Simulation summary

At the HSE06-D3(BJ)//r2SCAN+rVV10 level, the reaction O-H* + SbBr3 → O-SbBr2* + HBr (first ligand exchange) on α-cristobalite SiO2(101) surface with a single-silanol density of 4.9 nm⁻² (1.63 nm² cell) (remark: r2SCAN+rVV10 missed its lab check on barriers; a higher saddle may lie on the way) shows an activation barrier from the adsorbed state of 0.90 eV, a TS energy vs. separated reactants of 0.00 eV, a reverse activation energy from the adsorbed products of 0.36 eV and an energetic span of the reaction path, desorption included (largest rise from any state to a later one) of 1.14 eV.